{"formula": "wurtzite gallium mononitride", "sg": "P6_3mc", "case": "P substitutional on N next to a Fe substitutional on Ga, charge 0, spin 5/2, about C3v symmetry, nucleus: Ga with 3 N at 1.93 to 1.94 Å and 1 P at 2.22 Å, 3.69 Å from the atom with the most spin, mean of 3 alike", "xc": "PBEsol on HSE06 geometries", "⁶⁹Ga quadrupole coupling constant [MHz]": 3.25, "spin-up minus spin-down electron count in the atom's Voronoi cell [electrons]": 0.030}
{"formula": "cubic yttrium(III) oxide", "sg": "Ia-3", "case": "Y vacancy next to a N substitutional on O, charge +1, C1 symmetry, local vibrational mode: the 3rd highest of 3 found about its light atoms", "xc": "r²SCAN", "remark": "its lab check passed, but had no case like this; the defect has a further local mode, which wasn't calculated; may lie within the host's longitudinal optical band", "harmonic wavenumber shift Δν for ¹⁵N-for-¹⁴N substitution at the defect's nitrogen atom [cm-1]": -2.5}